Calculated properties

RPBE//rev-vdW-DF2 run on reaction Ru(cymene)(chd)* → Ru(cyclo[C(C(CH3)2)CHCHC(CH3)CHCH])(chd)* + H* on Ru(0001) precovered with 7.5 O per nm², 1.59 nm² cell, chd: 1,3-cyclohexadiene, cymene: p-cymene (remark: it binds differently on the clean surface) finished: ΔETS relative to the clean surface (gas-phase reference for both) = -0.08 eV